Formula	Space group	Case	Theory	Remark	γ_surf [J/m2]
RuIr2Co2	R-3m	(10-11) surface, 9.1 Å film	r²SCAN+rVV10	doubtful: it includes the strain energy of another functional's geometry	3.11